Calculated properties

With DFT-PBEsol, we obtain for a gallium substitutional on thallium (Ga$_{\mathrm{Tl}}$) (10-fold site) in Tl$_3$Sr$_5$ [No. 69] (1 out of 12) a density of states N(E) averaged over approximately E$_F$ ± 0.4 eV of 1.122 states/eV per atom.
Calculations on Ga$_5$Zn$_3$ [No. 166] with DFT (r2SCAN) yield a density of states N(E) averaged over approximately E$_F$ ± 0.4 eV of 0.340 states/eV per atom.
With HISS, we obtain for a neutral Ta vacancy in TaFeCo4 [F-43m] (24-atom cell) a density of states N(E) averaged over approximately E$_F$ ± 0.4 eV of 0.368 states/eV per atom, a spin polarisation of the electronic states near the Fermi level of -30.77 %, a total magnetic moment per cell of 39.64 μB and a max. atomic spin moment m$_s$ of 3.120 μB.
With DFT (r2SCAN), we obtain for Rh$_5$CoMo$_2$ [No. 38] a density of states N(E) averaged over approximately E$_F$ ± 0.4 eV of 0.676 states/eV per atom and a spin polarisation of the electronic states near the Fermi level of 1.08 %.
Calculations on Zr substituting for Nb (site 1 of 2) in Nb3S4 [P-3m1] (1 in 12) with DFT (r2SCAN) yield a density of states N(E) averaged over approximately E$_F$ ± 0.4 eV of 0.271 states/eV per atom.
Calculations on a neutral O interstitial in Zr2Ta3WC6 [P-3m1] (36-atom cell) with DFT-PBEsol yield a density of states N(E) averaged over approximately E$_F$ ± 0.4 eV of 0.307 states/eV per atom.
With DFT (r2SCAN), we obtain for neutral antisite yttrium on the hafnium sublattice (Y$_{\mathrm{Hf}}$) in HfYSb [No. 129] (simulation box of 24 atoms) a density of states N(E) averaged over approximately E$_F$ ± 0.4 eV of 0.703 states/eV per atom.
Calculations on Ti6NbBi [Amm2] with DFT (LDA) yield a density of states N(E) averaged over approximately E$_F$ ± 0.4 eV of 1.281 states/eV per atom.
With DFT-PBEsol, we obtain for a cadmium substitutional on indium (Cd$_{\mathrm{In}}$) (site 3 of 5) in AlIn$_5$N$_5$As [No. 1] (1 out of 10) a density of states N(E) averaged over approximately E$_F$ ± 0.4 eV of 0.065 states/eV per atom.
With r²SCAN+rVV10, we obtain for a tin substitutional on gallium (Sn$_{\mathrm{Ga}}$) in GaSr$_4$Si$_3$ [No. 25] (1 out of 4) (remark: doubtful: the average over energy may be far from the value at the Fermi level itself, and can even change the other way) a density of states N(E) averaged over approximately E$_F$ ± 0.4 eV of 0.310 states/eV per atom.
With DFT-PBEsol, we obtain for a manganese substitutional on nickel (Mn$_{\mathrm{Ni}}$) in Ga$_4$NiPd$_3$ [No. 146] (1 out of 4) a density of states N(E) averaged over approximately E$_F$ ± 0.4 eV of 0.316 states/eV per atom, a spin polarisation of the electronic states near the Fermi level of -14.51 %, a total magnetic moment per cell of 4.047 μB and a max. atomic spin moment m$_s$ of 3.446 μB.
With DFT (r2SCAN), we obtain for a neutral La vacancy in LaAg2O4 [I41/a] (28-atom cell) a density of states N(E) averaged over approximately E$_F$ ± 0.4 eV of 0.328 states/eV per atom.